First-principles data

Q: What does r2SCAN give for O₆RaSb₂ (C2/m, #12)?
A: The CBM effective mass is 0.39 m_e.